First-principles data

Task: estimate the HSE result for a substitutional P impurity at the C site in tin oxalate (space group C2/c) (sublattice concentration 1/12).
Answer: theoretical HOMO-LUMO gap 1.586 eV, total spin moment ms of the cell 1 μB and largest single-site spin moment (m_max) 0.111 μB

Task: estimate the HSE result for S substituting for Po in FrLiZnPo2 (space group I-4m2) (1 in 10).
Answer: substitutional energy -0.7 eV

Task: estimate the optB86b-vdW result for CoFe₆Ge (space group P4/mmm).
Answer: density of electronic states g(E) within roughly 0.4 eV on either side of the Fermi level 0.896 states/eV per atom, electron spin polarization in an energy window around EF -18.85 % and largest single-site spin moment (m_max) 2.334 μB

Q: What does HSE give for a neutral vacancy on the P sublattice (site 4 of 4) in In₇P₄Sb₃ (space group P1) (28 atoms/cell)?
A: The theoretical HOMO-LUMO gap is 0.000 eV.

Q: What does optB88-vdW give for an isolated sheet of MoTe₄W (space group Pmn2₁) (thickness of 2 layers)?
A: The density of electronic states g(E) within roughly 0.2 eV on either side of the Fermi level is 0.190 states/eV per atom.

Task: estimate the r²SCAN result for the N₂OZr₂ (0 0 1) surface (space group C2/m) (slab thickness = 13.4 Å).
Answer: E_surf 2.6 J/m2

Q: What does PET-OMat-S (machine-learned potential) give for a neutral vacancy on the Ba sublattice in Ba₃Cr₂S₆ (space group R3̄c) (44-atom supercell, elemental reference states) (remark: not the ground state)?
A: The E_form is 4.4 eV.

Task: estimate the optPBE-vdW result for BeCd₄MgTe₈Zn₂ (space group Cm) (remark: doubtful: it includes the strain energy of another functional's geometry).
Answer: formation energy -0.5 eV atom⁻¹

Q: What does TM give for the (100) surface of Ti3Pt3Ge2Si (space group Imm2) (8.3 Å film) (remark: doubtful: it includes the strain energy of another functional's geometry)?
A: The E_surf is 2.3 J/m2.

Task: estimate the r2SCAN+SOC result for the GaNTi₃ (1 0 0) surface (space group P4/mbm) (slab thickness = 11.3 Å).
Answer: vacuum work function 2.7 eV

Q: What does SevenNet-0 (machine-learned potential) give for a substitutional Sb impurity at the Te site (next to 2 Ti and 1 Zr) in Se₃TeTiZr (space group Pm) (sublattice concentration 1/4) (remark: doubtful: it includes the strain energy of another functional's geometry)?
A: The substitutional energy is 1.0 eV.

Task: estimate the r²SCAN result for the (1 1 0) surface plane of plattnerite (plumbic oxide) (slab thickness = 14.1 Å).
Answer: electron affinity 7.6 eV

Task: estimate the r²SCAN result for a substitutional Zn impurity at the Al site (6-fold site) in Ag₂Al₇CaSr₂ (space group C2/m) (sublattice concentration 1/21).
Answer: a-axis lattice constant 9.877 Å, lattice parameter b 5.703 Å, c-axis length 9.662 Å, mean distance between the dopant and its 6 nearest neighbours 2.896 Å and relative variation of the volume per atom -0.229 %

Q: What does LDA give for MnO₆Pd₂ (space group P3̄1m) (remark: doubtful: it includes the strain energy of another functional's geometry)?
A: The formation energy is -1.1 eV atom⁻¹.

Q: What does HSEsol give for tantalum(IV) selenide (space group R3̄m)?
A: The density of electronic states g(E) within roughly 0.4 eV on either side of the Fermi level is 0.397 states/eV per atom.

Task: estimate the r²SCAN result for TaTi2Fe (space group Ama2) (remark: doubtful: the cells may differ in a second way, such as a distortion that only some of them made, so their differences needn't come from the stated change).
Answer: mixing energy relative to Ta₃Fe and Ti₃Fe in the Pm3̄n structure -18.36 meV atom⁻¹

Q: What does r²SCAN give for InMgN₂Ti₄ (space group P6̄m2)?
A: The density of electronic states g(E) within roughly 0.2 eV on either side of the Fermi level is 0.555 states/eV per atom.

Task: estimate the r²SCAN result for Cu₂Ga₂Se₃Te (space group C2).
Answer: theoretical maximum gap around the Fermi energy 0.567 eV and theoretical HOMO-LUMO gap 0.567 eV

Q: What does r²SCAN give for the AuCu₂Zn (1 0 0) surface (space group I4̄m2) (slab thickness = 7.5 Å)?
A: The theoretical electronic band gap is 0.0 eV.

Q: What does HSEsol give for the (10-10) surface of ScV2B6 (space group P6/mmm) (18.1 Å film)?
A: The density of electronic states g(E) within roughly 0.2 eV on either side of the Fermi level is 0.192 states/eV per atom.

Q: What does r²SCAN give for a neutral vacancy on the Sn sublattice in Sb₃Sn (space group Pmm2) (32-atom simulation cell, Sn-rich chemical potentials) (remark: doubtful)?
A: The E_form is 0.9 eV.

Task: estimate the r²SCAN result for In2Al5GaP6Sb2 (space group Pm) (remark: doubtful).
Answer: average electron effective mass 0.33 m0

Task: estimate the HSE result for Pd₉ZnZr₂ (space group P4/mmm).
Answer: density of electronic states g(E) within roughly 0.4 eV on either side of the Fermi level 0.288 states/eV per atom

Task: estimate the GGA-PBEsol result for a substitutional Te impurity at the Br site in Br₃FrMn (space group P6₃/mmc) (sublattice concentration 1/18) (remark: not the ground state).
Answer: theoretical HOMO-LUMO gap 0.225 eV